Computed values

With SevenNet-l3i5 (machine-learned potential), we obtain for orthorhombic CuAuSn₈ (C222, no. 21) an enthalpy of formation of -0.03 eV per atom.

With DFT-r2SCAN, we obtain for triclinic KCdSbBrCl₅ (P1, no. 1) an enthalpy of formation of -1.38 eV per atom.

Calculations on MgZn3S2Te2 (Pm) with vdW-DF3-opt1 (remark: doubtful: it includes the strain energy of another functional's geometry) yield an enthalpy of formation of -0.69 eV per atom.

With DFT-HSE06, we obtain for orthorhombic AgAl₅ (Pmmm, no. 47) an enthalpy of formation of 0.02 eV per atom.

Calculations on monoclinic YLu₃Sb₂Te₂ (Cm, no. 8) with DFT-r2SCAN yield an enthalpy of formation of -1.35 eV per atom.

With DFT-r2SCAN, we obtain for trigonal Cd₂PbS₂Te (P3m1, no. 156) an enthalpy of formation of -0.58 eV per atom.

Calculations on tetragonal CaLaPrZn (I4/mmm, no. 139) with MACE-MPA-0 (machine-learned potential) yield an enthalpy of formation of -0.13 eV per atom.

Calculations on trigonal CsSrBiBr₆ (P312, no. 149) with r²SCAN+D4 (remark: doubtful: it includes the strain energy of another functional's geometry) yield an enthalpy of formation of -1.81 eV per atom.

With PET-OMAD-S (machine-learned potential), we obtain for orthorhombic In₃GaAs₂Sb₂ (Pmm2, no. 25) an enthalpy of formation of -0.13 eV per atom.

With rev-vdW-DF2, we obtain for Pd7Sn (Fm-3m) (remark: doubtful: it includes the strain energy of another functional's geometry) an enthalpy of formation of -0.17 eV per atom.

Calculations on Cd4HgS4Se (R3m) with PET-MAD-S 1.6 (machine-learned potential) yield an enthalpy of formation of -0.70 eV per atom.

Calculations on rhombohedral Mg₃GeN₃ (R-3, no. 148) with DFT-r2SCAN yield an enthalpy of formation of -0.68 eV per atom.